DFT results

[rev-vdW-DF2] H-transfer step from adsorbed CH3NHCH to the Ru(10-11) surface, CH3NHCH* → CH3NHC* + H*: d(C–H) at the transition state for the bond being cleaved = 1.50 Å, imaginary frequency of the transition state (magnitude, rigid slab) = 722 cm-1, Q_ads^TS (Bader, net) = -0.31 e, ZPVE correction to the forward barrier height = -0.14 eV
[rev-vdW-DF2] c-[CH(O)CHCHCHCHCH]* + O* → c-[CCHCH(O)CHCHCH]* + OH* on Mo(321): d(C–H) at the transition state for the bond being cleaved = 1.59 Å, H-O bond length in the transition state (forming bond) = 1.12 Å, imaginary frequency of the transition state (magnitude, rigid slab) = 747 cm-1, Q_ads^TS (Bader, net) = -2.55 e, ZPVE correction to the forward barrier height = -0.15 eV